a-B–Mg–Si–O–N (30.4 at.% B, 9.6 at.% Mg, 3.5 at.% Si, 45.2 at.% O and 11.3 at.% N) by r²SCAN+rVV10 (remark: a learned potential made the glass) -> density 2.250 g/cm³, Young's modulus 69.7 GPa, mean coordination of the cations 3.57, mean bond length 1.628 Å, formation energy -2.29 eV/atom
a-Al–Si–Mg–O (20.3 at.% Al, 13.4 at.% Si, 4.6 at.% Mg and 61.8 at.% O) by r²SCAN+rVV10 (remark: a learned potential made the glass) -> density 2.847 g/cm³, Young's modulus 112 GPa, mean coordination of the cations 4.36, mean bond length 1.779 Å, formation energy -3.10 eV/atom
a-SiB:H (40 at.% Si, 15 at.% B and 45 at.% H, density 1.785 g/cm³) by DFT-r2SCAN (remark: a learned potential made the glass) -> static dielectric constant 10.3
a-Al–Hf–Si–O (20.2 at.% Al, 12.8 at.% Hf, 3.7 at.% Si and 63.3 at.% O) by DFT-r2SCAN (remark: a learned potential made the glass) -> static dielectric constant 12.3
a-Zr–Hf–Y–Ti–O (11.4 at.% Zr, 9.3 at.% Hf, 7.3 at.% Y, 6.6 at.% Ti and 65.5 at.% O) by r²SCAN+rVV10 (remark: a learned potential made the glass) -> density 6.294 g/cm³, Young's modulus 135 GPa, mean coordination of the cations 6.39, mean bond length 2.136 Å, formation energy -3.66 eV/atom
a-SiC0.067N0.056 (density 2.272 g/cm³) by r²SCAN+rVV10 (remark: a learned potential made the glass) -> Young's modulus 119 GPa, mean coordination 3.93, mean bond length 2.288 Å, formation energy 0.198 eV/atom, pressure -3.3 GPa
a-GeAsTe (atomic ratio Ge:As:Te = 24:38:38) by r²SCAN+rVV10 (remark: a learned potential made the glass) -> density 5.185 g/cm³, Young's modulus 24.4 GPa, mean coordination 2.88, mean bond length 2.579 Å, formation energy 0.0835 eV/atom
a-Al–Ge–O (30.8 at.% Al, 7.7 at.% Ge and 61.5 at.% O) by DFT-r2SCAN (remark: a learned potential made the glass) -> static dielectric constant 8.55
a-GeAsSe (atomic ratio Ge:As:Se = 35:33:32) by r²SCAN with HSE06's shift (remark: a learned potential made the glass; this method failed a lab check: Tauc gap, between like materials) -> calculated Tauc gap 0.892 eV
a-Al–La–Y–Hf–O (21.3 at.% Al, 9.8 at.% La, 5.1 at.% Y, 3.1 at.% Hf and 60.6 at.% O) by r²SCAN+rVV10 (remark: a learned potential made the glass) -> density 4.992 g/cm³, Young's modulus 112 GPa, mean coordination of the cations 5.46, mean bond length 2.129 Å, formation energy -3.51 eV/atom
a-SbSeS (atomic ratio Sb:Se:S = 40:54:6) by DFT-r2SCAN (remark: a learned potential made the glass) -> static dielectric constant 26.8
a-SbSeS (atomic ratio Sb:Se:S = 39:17:44) by r²SCAN+rVV10 (remark: a learned potential made the glass) -> density 4.429 g/cm³, Young's modulus 22.0 GPa, mean bond length 2.538 Å, formation energy -0.198 eV/atom